First-principles data

NaAl(CN$_2$)$_2$ [Pnma]
functional: r2SCAN+rVV10
calculated min. direct gap: 4.58 eV

Hf2CBr2 [P-3m1]
functional: r2SCAN+D4
bulk modulus B$_0$: 51 GPa

MoAlGe [Fdd2]
functional: revTPSS
cell volume per atom: 14.8 Å³ per atom

HfSnGeS$_4$ [Pnma]
functional: r2SCAN+rVV10
cell volume per atom: 22.5 Å³ per atom